| compound | space group | method | volume [Å³ per atom] |
|---|---|---|---|
| BiIn2 | Fm-3m | MS2 | 33.1 |